Crystal & Space group & Functional & net magnetization [Bohr magnetons per atom] \\
\hline
O4 Ta1 Ti1 & P$\bar{4}$2$_1$m & r2SCAN+U & 0.00 \\
Cu4VO4 & Immm & r2SCAN+U & 0.00 \\
Ni1 P1 Sc1 & P$\bar{6}$m2 & r2SCAN & 0.00 \\
Cr2 Cs1 F6 & Imma & r2SCAN & 0.78 \\